Calculated properties

## orthorhombic MgHf2O5 (Cmcm)
DFT (PBEsol) results
total (electronic + ionic) dielectric constant: 12.2

## monoclinic Be2Ge2P3Sb (C2)
DFT (PBEsol) results
remark: doubtful
total (electronic + ionic) dielectric constant: 14.1

## rhombohedral Na2CaGeCl6 (R3), -2.25% equibiaxial strain in (0001), other strain components zero
DFT (r2SCAN) results
total (electronic + ionic) dielectric constant: 11.8

## RbBeAs (P-6m2)
DFT (PBEsol) results
remark: doubtful
total (electronic + ionic) dielectric constant: 9.9

## β-GaN, +4.5% [110]/[001] shear strain
DFT (r2SCAN) results
total (electronic + ionic) dielectric constant: 10.0
measured: unstrained GaN (zincblende, F-43m): static permittivity 9.4 (300 K)

## trigonal Cs2CoS2F (P-3m1)
DFT (r2SCAN) results
total (electronic + ionic) dielectric constant: 10.8

## Cs2CaH2F2 (I4/mmm)
DFT (r2SCAN) results
total (electronic + ionic) dielectric constant: 7.4

## monoclinic Li2Mg2AlGaO6 (C2)
DFT (PBEsol) results
total (electronic + ionic) dielectric constant: 13.7

## orthorhombic BaSrCdAs2 (Cmc21)
DFT (PBEsol) results
remark: doubtful
total (electronic + ionic) dielectric constant: 18.3

## LiNbO3-type ZnTiO3, +1.6% strain along [1-100], no Poisson relaxation
DFT (PBEsol) results
total (electronic + ionic) dielectric constant: 39.4
measured: unstrained ZnTiO3 (R-3): static permittivity 21 (ceramic, at microwave frequency)

## triclinic In2AlGa3P6 (P1)
DFT (r2SCAN) results
total (electronic + ionic) dielectric constant: 11.6

## triclinic Ba2TlInBr5Cl (P1)
DFT (PBEsol) results
total (electronic + ionic) dielectric constant: 10.4